DFT results

When monoclinic KRbSn2SO2 (C2/m) is calculated with GGA-PBEsol (remark: doubtful: the cell and its end members may not have kept one structure), the energy of mixing ΔE_mix (reference states: KRbSn2O3 and KRbSn2S3, both in space group R-3m) is 8.607 meV atom⁻¹.
When monoclinic KRbSn2S2O (C2/m) is calculated with DFT-LDA (remark: doubtful: it includes the strain energy of another functional's geometry), the energy of mixing ΔE_mix (reference states: KRbSn2O3 and KRbSn2S3, both in space group R-3m) is 1.478 meV atom⁻¹.